First-principles data

formula & space group & theory & formation energy from the elements [eV per atom] \\
\hline
CaMgP8 & C2221 & r²SCAN+rVV10 & -0.47 \\
Li$_{2}$MgB$_{3}$ & P6$_{3}$/mmc & rev-vdW-DF2 & -0.10 \\
YTa$_{3}$O$_{6}$ & P$\bar{6}$2m & DFT (r2SCAN) & -2.96 \\
cadmium metatantalate (CdTa$_{2}$O$_{6}$) & R3 & r²SCANh & -2.71 \\